Sn2ReWS6Se2 (Cm) was studied in vdW-DF (remark: doubtful: it includes the strain energy of another functional's geometry), where its energy of mixing from SnWS3Se and SnReS3Se in the C2/m structure equals 0.524 meV/atom.